Computed values

AlIn₂N₆Sc₃ in Cm was studied in PET-MAD-S 1.6+D3(BJ) (machine-learned potential), where its bulk modulus equals 208 GPa. Within SevenNet-0 (machine-learned potential), C₃MoSi₃W₅ in P31m is found to have a bulk modulus of 264 GPa. CaCu₄Zn in Cmmm was studied in PET-MAD-S 1.6 (machine-learned potential), where its bulk modulus equals 89 GPa. Within PET-OMat-S (machine-learned potential), C₃Hf₄N₃Ti₂ in C2/m is found to have a bulk modulus of 239 GPa. Ge₂NbO₈Sc in I4̄m2 was studied in MACE-MPA-0+D3(BJ) (machine-learned potential), where its bulk modulus equals 201 GPa. Within LDA, Sn3S5Se in P3m1 is found to have a bulk modulus of 41 GPa. Co₄Cu in Immm was studied in MEAM (force field), where its bulk modulus equals 176 GPa. Within PBE, C₄Ta₃Zr in P2₁/m is found to have a bulk modulus of 297 GPa.